First-principles data

With r²SCAN on r²SCAN+rVV10 geometries, we obtain for a surface Ir atom (bonded to 9 Ir, and to N of the adsorbate; 0.2 Å above the adsorbate-free surface's top heavy atom; one of 3 alike) beside intact adsorbed Ta(NtBu)(NEt2)3 on bare Ir(111) surface (adsorbate coverage of 0.63 per nm²) a Bader charge of Ir (ground state) of 0.13 e and a Bader charge of Ir (with the core hole, counting its charge) of -0.03 e.